When a neutral Na vacancy in CsRbNaScF6 (F-43m) (40-atom cell) is calculated with DFT (PBEsol), the total magnetization of the cell is 1 μB and the largest single-site spin moment (m_max) is 0.072 μB.

When the (100) surface plane of ferroelectric NNaO2 (7.1 Å film) is calculated with DFT (PBEsol), the ionization energy is 5.6 eV.

When Ba3CaO12Zr4 (No. 111) is calculated with SevenNet-l3i5+D3(BJ) (machine-learned potential), the enthalpy of formation is -3.3 eV per atom.

We ran hybrid DFT (HSE06) on a sheet of TiGaCl6 and found that its ionization energy is 6.9 eV.

When a (001) slab of Pb (about 7 Å thick, with Ge for the outermost Pb) is calculated with DFT (PBEsol) (remark: doubtful), the mean density of states in a window of roughly ±0.2 eV centred on EF is 0.450 states/eV per atom.

When the neutral Cu vacancy (site 1 of 2) in AlCu2GaS4 (No. 82) (under +2.25% of biaxial strain in the (001) plane, 32-atom cell, from the pure elements) is calculated with DFT (PBE), the ΔEf is 0.8 eV.

When W substituting for Hf in HfTi3Si4 (Pm) (1 in 4) is calculated with DFT (PBEsol), the mean density of states in a window of roughly ±0.4 eV centred on EF is 0.407 states/eV per atom.

We ran rev-vdW-DF2 on GePdPt3Si3 (No. 6) and found that its mean density of states in a window of roughly ±0.4 eV centred on EF is 0.252 states/eV per atom.

We ran DFT (LDA) on the (001) surface plane of FeB-type LaSi (No. 62) (11.9 Å film) and found that its mean nearest-neighbour (NN) spacing is 2.737 angstrom, its z_max − z_min of the slab's atomic positions is 10.16 angstrom and its minimum atomic pair distance r_min is 2.445 angstrom.

When the (001) surface plane of rock-salt NSc (No. 225) (4.5 Å film) is calculated with DFT (PBEsol) (remark: doubtful: it includes the strain energy of another functional's geometry), the surface energy σ is 1.4 J m⁻².

When the neutral O vacancy (next to 2 W) in O3W (No. 129) (32-atom cell, W-rich) is calculated with DFT (PBEsol) (remark: doubtful: it includes the strain energy of another functional's geometry), the ΔEf is 1.1 eV.

We ran DFT (PBEsol) on the (100) surface plane of Al4Ni3Pt (No. 65) (14.6 Å film) and found that its mean density of states in a window of roughly ±0.2 eV centred on EF is 0.439 states/eV per atom.